[GGA-PBEsol] Al3Sc (L12, Cu3Au structure type), Σ5 (210)[001] symmetric tilt GB, Mo on Sc site, solute concentration at the boundary of 1 atom/1.12 nm² (remark: not checked against measurements): segregation energy from a substitutional site in bulk Al3Sc (negative if bound) (most stable site) = -0.39 eV